## exchange reaction Sc(CH3)Br2(g) + Al(CH3)3(g) → Sc(CH3)2Br(g) + Al(CH3)2Br(g)
collision-limit rate theory on ωB97M-V//ωB97X-D3(BJ) results
remark: not checked against measurements; no saddle was found, and the real rate may be far lower; the pair may be trapped as a complex
upper bound on log10 k_HPL at 100 °C (k in cm³/molecule/s): -16.4
upper bound on log10 k_HPL at 200 °C (k in cm³/molecule/s): -14.7
upper bound on log10 k_HPL at 300 °C (k in cm³/molecule/s): -13.5
upper bound on log10 k_HPL at 400 °C (k in cm³/molecule/s): -12.7

## exchange reaction TiHI3(g) + BH3(g) → TiH2I2(g) + BH2I(g)
collision-limit rate theory on r2SCAN-D4//ωB97X-D3(BJ) results
remark: not checked against measurements; no saddle was found, and the real rate may be far lower; the pair may be trapped as a complex
upper bound on log10 k_HPL at 100 °C (k in cm³/molecule/s): -25.3
upper bound on log10 k_HPL at 200 °C (k in cm³/molecule/s): -21.6
upper bound on log10 k_HPL at 300 °C (k in cm³/molecule/s): -19.1
upper bound on log10 k_HPL at 400 °C (k in cm³/molecule/s): -17.3

## gas-phase proton-transfer reaction TiH3Br + H2 → TiH4 + HBr
collision-limit rate theory on r2SCAN-D4//ωB97X-D3(BJ) results
remark: the same calculation in ωB97M-V missed its lab check on rates; no saddle was found, and the real rate may be far lower
upper bound on log10 k_HPL at 100 °C (k in cm³/molecule/s): -38.8
upper bound on log10 k_HPL at 200 °C (k in cm³/molecule/s): -32.5
upper bound on log10 k_HPL at 300 °C (k in cm³/molecule/s): -28.4
upper bound on log10 k_HPL at 400 °C (k in cm³/molecule/s): -25.5

## the gas-phase protolysis Ta(CH3O)5 + HCOOH → Ta(CH3O)4(HCOO) + CH3OH
collision theory for hard spheres 5 Å across results
remark: not checked against measurements; no saddle was found, and the real rate may be far lower
upper bound on log10 k_HPL at 100 °C (k in cm³/molecule/s): -9.5
upper bound on log10 k_HPL at 200 °C (k in cm³/molecule/s): -9.4
upper bound on log10 k_HPL at 300 °C (k in cm³/molecule/s): -9.4
upper bound on log10 k_HPL at 400 °C (k in cm³/molecule/s): -9.3

## the gas-phase abstraction SiH(N(CH3)2)3 + Br → Si(N(CH3)2)3 + HBr
collision-limit rate theory on PBE0-D3(BJ)//ωB97X-D3(BJ) results
remark: no saddle was found, and the real rate may be far lower
upper bound on log10 k_HPL at 100 °C (k in cm³/molecule/s): -9.9
upper bound on log10 k_HPL at 200 °C (k in cm³/molecule/s): -9.6
upper bound on log10 k_HPL at 300 °C (k in cm³/molecule/s): -9.5
upper bound on log10 k_HPL at 400 °C (k in cm³/molecule/s): -9.4

## the gas-phase insertion Ta(CH3)3Cl2 + SiHCl → Ta(SiHCl2)(CH3)3Cl
collision theory for hard spheres 5 Å across results
remark: not checked against measurements; no saddle was found, and the real rate may be far lower; may be far slower at low pressure
upper bound on log10 k_HPL at 100 °C (k in cm³/molecule/s): -9.5
upper bound on log10 k_HPL at 200 °C (k in cm³/molecule/s): -9.5
upper bound on log10 k_HPL at 300 °C (k in cm³/molecule/s): -9.4
upper bound on log10 k_HPL at 400 °C (k in cm³/molecule/s): -9.4

## gas-phase proton-transfer ligand exchange between ZnCl2 and CH3CH(CH3)OH forming Zn(CH3CH(CH3)O)Cl + HCl
collision-limit rate theory on CCSD(T)//ωB97X-D3(BJ) results
remark: the same calculation in ωB97M-V missed its lab check on rates; no saddle was found, and the real rate may be far lower
upper bound on log10 k_HPL at 100 °C (k in cm³/molecule/s): -21.1
upper bound on log10 k_HPL at 200 °C (k in cm³/molecule/s): -18.8
upper bound on log10 k_HPL at 300 °C (k in cm³/molecule/s): -17.2
upper bound on log10 k_HPL at 400 °C (k in cm³/molecule/s): -16.1

## gas-phase proton-transfer reaction Ru(CH3O)F4 + CH3OH → Ru(CH3O)2F3 + HF
collision-limit rate theory on CCSD(T)//ωB97X-D3(BJ) results
remark: the same calculation in ωB97M-V missed its lab check on rates; no saddle was found, and the real rate may be far lower; a ground state's spin is unsure; needs a change of spin, so may be far slower
log10 of an upper bound on the rate constant in cm³ molecule⁻¹ s⁻¹ (100 °C, quartet path, high-pressure limit): -9.4
log10 of an upper bound on the rate constant in cm³ molecule⁻¹ s⁻¹ (200 °C, quartet path, high-pressure limit): -9.3
log10 of an upper bound on the rate constant in cm³ molecule⁻¹ s⁻¹ (300 °C, quartet path, high-pressure limit): -9.3
log10 of an upper bound on the rate constant in cm³ molecule⁻¹ s⁻¹ (400 °C, quartet path, high-pressure limit): -9.3

## gas-phase proton-transfer ligand exchange between SnCl2 and (CH3)3CNH2 forming Sn((CH3)3CNH)Cl + HCl
collision-limit rate theory on r2SCAN-D4//ωB97X-D3(BJ) results
remark: the same calculation in ωB97M-V missed its lab check on rates; no saddle was found, and the real rate may be far lower
upper bound on log10 k_HPL at 100 °C (k in cm³/molecule/s): -21.2
upper bound on log10 k_HPL at 200 °C (k in cm³/molecule/s): -19.1
upper bound on log10 k_HPL at 300 °C (k in cm³/molecule/s): -17.7
upper bound on log10 k_HPL at 400 °C (k in cm³/molecule/s): -16.7

## gas-phase proton-transfer reaction ScCl3 + CH3SH → Sc(CH3S)Cl2 + HCl
collision-limit rate theory on PW6B95-D3(BJ)//ωB97X-D3(BJ) results
remark: the same calculation in ωB97M-V missed its lab check on rates; no saddle was found, and the real rate may be far lower
upper bound on log10 k_HPL at 100 °C (k in cm³/molecule/s): -19.7
upper bound on log10 k_HPL at 200 °C (k in cm³/molecule/s): -17.6
upper bound on log10 k_HPL at 300 °C (k in cm³/molecule/s): -16.2
upper bound on log10 k_HPL at 400 °C (k in cm³/molecule/s): -15.2

## gas-phase ligand exchange Ni(CH2CHCH2)Cp + Ga(CH3)3 → Ni(CH3)Cp + Ga(CH2CHCH2)(CH3)2
collision-limit rate theory on CCSD(T)//ωB97X-D3(BJ) results
remark: not checked against measurements; no saddle was found, and the real rate may be far lower; a large T1 diagnostic; part of the path wasn't followed, so the barrier may be higher; one step's saddle wasn't found in DFT; needs a change of spin, so may be far slower
log₁₀ k∞ at 100 °C (upper limit, singlet PES, k∞ in cm³ molec⁻¹ s⁻¹): -30.5
log₁₀ k∞ at 200 °C (upper limit, singlet PES, k∞ in cm³ molec⁻¹ s⁻¹): -25.5
log₁₀ k∞ at 300 °C (upper limit, singlet PES, k∞ in cm³ molec⁻¹ s⁻¹): -22.3
log₁₀ k∞ at 400 °C (upper limit, singlet PES, k∞ in cm³ molec⁻¹ s⁻¹): -20.0

## gas-phase proton-transfer ligand exchange between CuI and (CH3)2NNH2 forming Cu(CH3N(CH3)NH) + HI
collision-limit rate theory on CCSD(T)//ωB97X-D3(BJ) results
remark: the same calculation in ωB97M-V missed its lab check on rates; no saddle was found, and the real rate may be far lower; the pair may be trapped as a complex
upper bound on log10 k_HPL at 100 °C (k in cm³/molecule/s): -30.6
upper bound on log10 k_HPL at 200 °C (k in cm³/molecule/s): -26.2
upper bound on log10 k_HPL at 300 °C (k in cm³/molecule/s): -23.3
upper bound on log10 k_HPL at 400 °C (k in cm³/molecule/s): -21.3

## the gas-phase ligand exchange Zr(N(CH3)2)4 + AlH3 → ZrH(N(CH3)2)3 + AlH2(N(CH3)2)
collision-limit rate theory on PW6B95-D3(BJ)//ωB97X-D3(BJ) results
remark: not checked against measurements; no saddle was found, and the real rate may be far lower; the pair may be trapped as a complex
upper bound on log10 k_HPL at 100 °C (k in cm³/molecule/s): -9.4
upper bound on log10 k_HPL at 200 °C (k in cm³/molecule/s): -9.3
upper bound on log10 k_HPL at 300 °C (k in cm³/molecule/s): -9.3
upper bound on log10 k_HPL at 400 °C (k in cm³/molecule/s): -9.3

## exchange reaction Ta(CH3)2F3(g) + Al(CH3)3(g) → Ta(CH3)3F2(g) + Al(CH3)2F(g)
collision-limit rate theory on ωB97M-V//ωB97X-D3(BJ) results
remark: not checked against measurements; no saddle was found, and the real rate may be far lower
upper bound on log10 k_HPL at 100 °C (k in cm³/molecule/s): -9.5
upper bound on log10 k_HPL at 200 °C (k in cm³/molecule/s): -9.5
upper bound on log10 k_HPL at 300 °C (k in cm³/molecule/s): -9.5
upper bound on log10 k_HPL at 400 °C (k in cm³/molecule/s): -9.4

## the gas-phase oxidative addition RhCl(PF3) + HBr → RhHBrCl(PF3)
collision theory for hard spheres 5 Å across results
remark: not checked against measurements; no saddle was found, and the real rate may be far lower; needs a change of spin, so may be far slower; another path, which needs no crossing of spins, may set the rate; may be far slower at low pressure
log₁₀ k∞ at 100 °C (upper limit, singlet PES, k∞ in cm³ molec⁻¹ s⁻¹): -9.5
log₁₀ k∞ at 200 °C (upper limit, singlet PES, k∞ in cm³ molec⁻¹ s⁻¹): -9.5
log₁₀ k∞ at 300 °C (upper limit, singlet PES, k∞ in cm³ molec⁻¹ s⁻¹): -9.5
log₁₀ k∞ at 400 °C (upper limit, singlet PES, k∞ in cm³ molec⁻¹ s⁻¹): -9.4

## the gas-phase insertion TaI5 + SiHCl → Ta(SiHClI)I4
collision theory for hard spheres 5 Å across results
remark: not checked against measurements; no saddle was found, and the real rate may be far lower; may be far slower at low pressure
upper bound on log10 k_HPL at 100 °C (k in cm³/molecule/s): -9.5
upper bound on log10 k_HPL at 200 °C (k in cm³/molecule/s): -9.5
upper bound on log10 k_HPL at 300 °C (k in cm³/molecule/s): -9.5
upper bound on log10 k_HPL at 400 °C (k in cm³/molecule/s): -9.4

## gas-phase proton-transfer reaction Sc(CH3O)Br2 + CH3OH → Sc(CH3O)2Br + HBr
collision-limit rate theory on ωB97M-V//ωB97X-D3(BJ) results
remark: this method missed its lab check on rates; no saddle was found, and the real rate may be far lower; the pair may be trapped as a complex
upper bound on log10 k_HPL at 100 °C (k in cm³/molecule/s): -14.0
upper bound on log10 k_HPL at 200 °C (k in cm³/molecule/s): -13.1
upper bound on log10 k_HPL at 300 °C (k in cm³/molecule/s): -12.6
upper bound on log10 k_HPL at 400 °C (k in cm³/molecule/s): -12.2

## the gas-phase protolysis TiHI3 + H2 → TiH2I2 + HI
collision-limit rate theory on r2SCAN-D4//ωB97X-D3(BJ) results
remark: the same calculation in ωB97M-V missed its lab check on rates; no saddle was found, and the real rate may be far lower; the pair may lose H2 instead
upper bound on log10 k_HPL at 100 °C (k in cm³/molecule/s): -34.5
upper bound on log10 k_HPL at 200 °C (k in cm³/molecule/s): -28.7
upper bound on log10 k_HPL at 300 °C (k in cm³/molecule/s): -25.0
upper bound on log10 k_HPL at 400 °C (k in cm³/molecule/s): -22.3